First-principles data

formula	space group	method	remark	energy of mixing from ZrIBr2 and ZrClBr2 in the Cmcm structure [meV/atom]
Zr2IClBr4	Amm2	r²SCAN+D3(BJ)	doubtful: the cells may differ in a second way, such as a distortion that only some of them made, so their differences needn't come from the stated change	-4.283